Relaxed structures from a DFT study of the reaction AsH3(g) → AsH2* + H* (dissociative adsorption; AsH2 goes to the Ga atom and H to the As atom) at two bonded surface atoms (bare Ga and bare As) on clean GaAs(110), strained by −1.5% in its plane

They can include metastable forms and reference structures, such as a clean host or a free molecule. Learned potentials proposed many of the starting structures, and made any amorphous part.

A slab (As31Ga30H15), relaxed in r2SCAN+rVV10 with the first 24 atoms held:
76
Lattice="11.8009 0 0 0 11.126 0 0 0 25" pbc="T T F"
H 0 0.891 6
H 3.934 0.891 6
H 7.867 0.891 6
H 1.967 3.304 6.033
H 5.9 3.304 6.033
H 9.834 3.304 6.033
H 0 6.454 6
H 3.934 6.454 6
H 7.867 6.454 6
H 1.967 8.867 6.033
H 5.9 8.867 6.033
H 9.834 8.867 6.033
Ga 0 0 7.293
Ga 3.934 0 7.293
Ga 7.867 0 7.293
As 1.967 4.172 7.293
As 5.9 4.172 7.293
As 9.834 4.172 7.293
Ga 0 5.563 7.293
Ga 3.934 5.563 7.293
Ga 7.867 5.563 7.293
As 1.967 9.735 7.293
As 5.9 9.735 7.293
As 9.834 9.735 7.293
As -0.001 1.304 9.313
As 3.934 1.306 9.313
As 7.867 1.304 9.314
Ga 1.966 2.717 9.269
Ga 5.902 2.718 9.271
Ga 9.834 2.717 9.269
As 0.001 6.867 9.315
As 3.934 6.86 9.32
As 7.866 6.866 9.315
Ga 1.971 8.276 9.266
Ga 5.898 8.276 9.266
Ga 9.833 8.276 9.266
As 1.966 4.063 11.315
As 5.902 4.063 11.32
As 9.835 4.065 11.316
Ga 0.002 5.486 11.302
Ga 3.935 5.482 11.31
Ga 7.867 5.486 11.303
As 1.967 9.626 11.311
As 5.899 9.622 11.314
As 9.831 9.618 11.315
Ga 3.935 11.049 11.296
Ga 7.866 11.043 11.296
Ga 11.796 11.039 11.291
As 0.002 1.304 13.295
As 3.938 1.326 13.298
As 7.863 1.317 13.298
As 0.005 6.869 13.319
As 3.931 6.858 13.316
As 7.863 6.871 13.318
Ga 1.962 2.738 13.398
Ga 9.836 2.728 13.394
Ga 5.902 2.755 13.417
Ga 1.979 8.292 13.389
Ga 5.889 8.29 13.396
Ga 9.836 8.289 13.401
Ga 7.857 5.074 14.921
Ga 11.798 5.066 14.917
Ga 11.797 10.65 14.903
Ga 3.947 10.667 14.896
Ga 7.887 10.659 14.898
Ga 3.915 5.218 15.094
As 1.956 3.858 15.574
As 5.89 3.888 15.594
As 9.827 3.873 15.583
As 9.839 9.446 15.591
As 1.979 9.467 15.57
As 5.914 9.471 15.574
As 3.698 6.572 17.347
H 2.318 6.89 17.846
H 4.404 7.818 17.803
H 4.116 5.664 18.476

A slab (As31Ga30H15), relaxed in r2SCAN+rVV10 with the first 24 atoms held:
76
Lattice="11.8009 0 0 0 11.126 0 0 0 25" pbc="T T F"
H 0 0.891 6
H 3.934 0.891 6
H 7.867 0.891 6
H 1.967 3.304 6.033
H 5.9 3.304 6.033
H 9.834 3.304 6.033
H 0 6.454 6
H 3.934 6.454 6
H 7.867 6.454 6
H 1.967 8.867 6.033
H 5.9 8.867 6.033
H 9.834 8.867 6.033
Ga 0 0 7.293
Ga 3.934 0 7.293
Ga 7.867 0 7.293
As 1.967 4.172 7.293
As 5.9 4.172 7.293
As 9.834 4.172 7.293
Ga 0 5.563 7.293
Ga 3.934 5.563 7.293
Ga 7.867 5.563 7.293
As 1.967 9.735 7.293
As 5.9 9.735 7.293
As 9.834 9.735 7.293
As 0 1.303 9.315
As 3.933 1.304 9.314
As 7.868 1.303 9.314
Ga 1.966 2.716 9.27
Ga 5.901 2.716 9.268
Ga 9.834 2.716 9.269
As 0.001 6.867 9.314
As 3.934 6.864 9.316
As 7.867 6.867 9.315
Ga 1.968 8.278 9.268
Ga 5.899 8.278 9.269
Ga 9.834 8.277 9.267
As 1.966 4.063 11.317
As 5.902 4.061 11.315
As 9.834 4.065 11.316
Ga 0 5.486 11.3
Ga 3.934 5.481 11.3
Ga 7.866 5.486 11.302
As 1.967 9.622 11.317
As 5.899 9.623 11.318
As 9.835 9.62 11.315
Ga -0.001 11.043 11.297
Ga 3.932 11.046 11.298
Ga 7.869 11.041 11.294
As 0 1.311 13.302
As 3.93 1.318 13.301
As 7.869 1.31 13.297
As 0.001 6.872 13.313
As 3.934 6.867 13.308
As 7.864 6.872 13.316
Ga 1.962 2.742 13.407
Ga 5.903 2.733 13.399
Ga 9.835 2.735 13.399
Ga 1.971 8.295 13.405
Ga 5.896 8.297 13.407
Ga 9.833 8.295 13.404
Ga 0 5.081 14.918
Ga 7.865 5.077 14.918
Ga 11.797 10.65 14.906
Ga 3.929 10.659 14.905
Ga 7.875 10.655 14.905
Ga 3.932 5.119 14.971
As 1.963 3.879 15.592
As 5.904 3.866 15.58
As 9.834 3.879 15.589
As 9.834 9.449 15.59
As 1.966 9.456 15.589
As 5.901 9.47 15.585
H 4.159 6.691 16.452
As 4.585 6.658 17.932
H 3.785 5.388 18.184
H 3.393 7.528 18.296

A slab (As31Ga30H15), relaxed in r2SCAN+rVV10 with the first 24 atoms held:
76
Lattice="11.8009 0 0 0 11.126 0 0 0 25" pbc="T T F"
H 0 0.891 6
H 3.934 0.891 6
H 7.867 0.891 6
H 1.967 3.304 6.033
H 5.9 3.304 6.033
H 9.834 3.304 6.033
H 0 6.454 6
H 3.934 6.454 6
H 7.867 6.454 6
H 1.967 8.867 6.033
H 5.9 8.867 6.033
H 9.834 8.867 6.033
Ga 0 0 7.293
Ga 3.934 0 7.293
Ga 7.867 0 7.293
As 1.967 4.172 7.293
As 5.9 4.172 7.293
As 9.834 4.172 7.293
Ga 0 5.563 7.293
Ga 3.934 5.563 7.293
Ga 7.867 5.563 7.293
As 1.967 9.735 7.293
As 5.9 9.735 7.293
As 9.834 9.735 7.293
As 0 1.299 9.318
As 3.936 1.298 9.318
As 7.863 1.307 9.311
Ga 1.969 2.708 9.251
Ga 5.897 2.719 9.27
Ga 9.834 2.713 9.267
As 0.002 6.875 9.309
As 3.935 6.856 9.332
As 7.865 6.863 9.317
Ga 1.978 8.277 9.269
Ga 5.897 8.275 9.266
Ga 9.828 8.276 9.264
As 1.974 4.079 11.272
As 5.9 4.066 11.315
As 9.832 4.068 11.312
Ga 3.948 5.499 11.349
Ga 7.862 5.489 11.311
Ga 11.795 5.485 11.286
As 1.972 9.613 11.325
As 5.908 9.615 11.314
As 9.819 9.625 11.306
Ga 3.943 11.033 11.301
Ga 11.797 11.025 11.294
Ga 7.861 11.057 11.297
As 3.965 1.304 13.308
As 7.849 1.333 13.298
As 11.789 1.296 13.3
Ga 1.976 2.667 13.261
As 7.854 6.859 13.335
As 11.796 6.906 13.281
Ga 9.829 2.73 13.385
Ga 5.893 2.794 13.425
As 3.944 6.817 13.388
Ga 2.017 8.285 13.417
Ga 5.874 8.289 13.402
Ga 9.809 8.304 13.39
Ga 11.633 5.152 14.888
Ga 0.004 10.629 14.899
Ga 3.951 10.639 14.916
Ga 7.873 10.664 14.889
Ga 7.831 5.065 14.953
As 2.01 4.165 15.2
Ga 4.108 5.524 15.483
As 9.803 3.848 15.61
As 5.888 3.864 15.617
As 1.973 9.458 15.595
As 5.925 9.456 15.585
As 9.83 9.451 15.577
H 1.811 3.187 16.334
H 2.355 6.556 17.582
As 3.855 6.8 17.553
H 4.115 5.513 18.332

A slab (As31Ga30H15), relaxed in r2SCAN+rVV10 with the first 24 atoms held:
76
Lattice="11.8009 0 0 0 11.126 0 0 0 25" pbc="T T F"
H 0 0.891 6
H 3.934 0.891 6
H 7.867 0.891 6
H 1.967 3.304 6.033
H 5.9 3.304 6.033
H 9.834 3.304 6.033
H 0 6.454 6
H 3.934 6.454 6
H 7.867 6.454 6
H 1.967 8.867 6.033
H 5.9 8.867 6.033
H 9.834 8.867 6.033
Ga 0 0 7.293
Ga 3.934 0 7.293
Ga 7.867 0 7.293
As 1.967 4.172 7.293
As 5.9 4.172 7.293
As 9.834 4.172 7.293
Ga 0 5.563 7.293
Ga 3.934 5.563 7.293
Ga 7.867 5.563 7.293
As 1.967 9.735 7.293
As 5.9 9.735 7.293
As 9.834 9.735 7.293
As 0 1.299 9.318
As 3.935 1.297 9.318
As 7.863 1.307 9.311
Ga 1.97 2.708 9.252
Ga 5.896 2.719 9.269
Ga 9.833 2.713 9.268
As 0.002 6.874 9.308
As 3.936 6.856 9.335
As 7.865 6.865 9.317
Ga 1.978 8.277 9.269
Ga 5.896 8.275 9.266
Ga 9.829 8.275 9.262
As 1.973 4.085 11.272
As 5.899 4.068 11.311
As 9.829 4.074 11.309
Ga 7.859 5.494 11.313
Ga 11.794 5.489 11.286
As 1.972 9.606 11.328
As 5.907 9.612 11.317
As 9.823 9.62 11.306
Ga 0 11.025 11.295
Ga 3.94 11.029 11.298
Ga 7.864 11.048 11.291
Ga 3.948 5.503 11.357
As 3.959 1.304 13.301
As 7.856 1.326 13.284
As 11.789 1.31 13.293
Ga 1.979 2.681 13.264
As 7.853 6.857 13.343
As 11.794 6.904 13.285
Ga 9.827 2.736 13.38
Ga 5.898 2.774 13.404
As 3.947 6.815 13.409
Ga 2.014 8.282 13.428
Ga 5.874 8.29 13.41
Ga 9.808 8.304 13.393
Ga 11.638 5.149 14.892
Ga 3.937 10.645 14.914
Ga 11.788 10.647 14.89
Ga 7.866 10.671 14.888
Ga 7.833 5.051 14.953
As 2.018 4.175 15.213
Ga 4.151 5.502 15.493
As 5.905 3.818 15.598
As 9.809 3.841 15.61
As 1.951 9.476 15.592
As 5.916 9.47 15.587
As 9.823 9.459 15.576
H 1.807 3.182 16.333
H 3.713 7.893 17.231
As 3.945 6.478 17.715
H 5.448 6.691 17.788

A slab (As31Ga30H15), relaxed in r2SCAN+rVV10 with the first 24 atoms held:
76
Lattice="11.8009 0 0 0 11.126 0 0 0 25" pbc="T T F"
H 0 0.891 6
H 3.934 0.891 6
H 7.867 0.891 6
H 1.967 3.304 6.033
H 5.9 3.304 6.033
H 9.834 3.304 6.033
H 0 6.454 6
H 3.934 6.454 6
H 7.867 6.454 6
H 1.967 8.867 6.033
H 5.9 8.867 6.033
H 9.834 8.867 6.033
Ga 0 0 7.293
Ga 3.934 0 7.293
Ga 7.867 0 7.293
As 1.967 4.172 7.293
As 5.9 4.172 7.293
As 9.834 4.172 7.293
Ga 0 5.563 7.293
Ga 3.934 5.563 7.293
Ga 7.867 5.563 7.293
As 1.967 9.735 7.293
As 5.9 9.735 7.293
As 9.834 9.735 7.293
As 0.001 1.299 9.319
As 3.935 1.297 9.319
As 7.863 1.306 9.311
Ga 1.97 2.709 9.252
Ga 5.896 2.72 9.268
Ga 9.833 2.713 9.268
As 0.002 6.875 9.307
As 3.936 6.855 9.335
As 7.865 6.866 9.316
Ga 1.978 8.277 9.269
Ga 5.895 8.275 9.266
Ga 9.83 8.275 9.262
As 1.973 4.086 11.272
As 5.898 4.07 11.31
As 9.828 4.074 11.308
Ga 7.859 5.495 11.312
Ga 11.794 5.489 11.285
As 1.972 9.606 11.329
As 5.907 9.611 11.318
As 9.824 9.62 11.306
Ga 0 11.024 11.295
Ga 3.94 11.029 11.299
Ga 7.865 11.047 11.29
Ga 3.947 5.505 11.359
As 3.96 1.306 13.301
As 7.858 1.325 13.283
As 11.789 1.312 13.291
Ga 1.979 2.681 13.263
As 7.853 6.856 13.343
As 11.794 6.904 13.284
Ga 9.827 2.737 13.378
Ga 5.901 2.774 13.401
As 3.947 6.814 13.413
Ga 2.014 8.281 13.43
Ga 5.874 8.289 13.411
Ga 9.807 8.304 13.393
Ga 11.636 5.15 14.891
Ga 3.938 10.647 14.913
Ga 7.864 10.671 14.887
Ga 11.784 10.651 14.89
Ga 7.836 5.049 14.951
As 2.016 4.172 15.216
Ga 4.151 5.49 15.495
As 5.911 3.813 15.597
As 9.811 3.84 15.61
As 1.95 9.482 15.59
As 5.914 9.47 15.588
As 9.822 9.459 15.577
H 1.801 3.177 16.332
H 3.423 7.773 17.295
As 3.97 6.428 17.733
H 5.4 6.935 17.686
